Compound; Space group; Case; Theory; Result
Hg2PoTe; P4/mmm, #123; +3% uniaxial strain along [110]; HSE12; "density of states within about 0.2 eV of the Fermi energy 0.449 states/eV per atom; mean Fermi velocity ⟨v_F⟩ 7.864 10⁵ m/s; longitudinal stress in uniaxial tension (+) or compression (−) 2.118 GPa"
ordered Sr0.25Ca0.75Ag; P3m1, #156; -; PBEsol; density of states within about 0.2 eV of the Fermi energy 0.582 states/eV per atom